Compound & Symmetry & System & Method & Remark & Result \\
\hline
Be-substituted ZnO in the layered hexagonal phase, kept flat, with Be at 25% cation-site occupancy & - & in-plane lattice fixed to that of wurtzite (0001) at -3% biaxial strain, one Zn$_{36}$Be$_{12}$O$_{48}$ special quasirandom structure & r²SCAN & not checked against measurements & lattice constant a 3.005 Å; lattice constant c 5.726 Å \\
a free-standing (101) film of 6 cation layers cut from rutile (P42/mnm) GeO2 & - & 2×1 cell, with 1 × (O replaced by 2 F) on each face per 46 Å² cell & r2SCAN+rVV10 & not checked against measurements; the k-mesh can miss a band edge & ionisation energy (mean of both faces) 9.38 eV; electron affinity (mean of both faces) 6.53 eV; theoretical band gap (counting any surface states) 2.9 eV \\
orthorhombic ZrSi$_2$ & #63 & interstitial Co diffusion, unit cell chosen so that c < a < b & r²SCAN & - & Bader charge of Co (in the lowest state) -1.28 e; magnetic moment of Co (in the lowest state) 0 μB; relaxation volume (in the lowest state) 7.6 Å³; shortest Co-Si distance (in the lowest state) 2.20 Å \\
Ir(111) surface with a (2×2) overlayer of O in fcc hollows at 0.25 ML coverage & - & band of the C-C stretch of CH bonded to two C and Ru (mixed with the bend of CH bonded to two C and Ru; the higher in wavenumber of 2 such; 2 modes per cell) at the reacting site after the step RuCp2 → Ru(C5H5)* + C5H5*, simulation cell of 1.0 nm² & rev-vdW-DF2 & the product may have lower forms & mean length of the stretching bonds 1.434 Å \\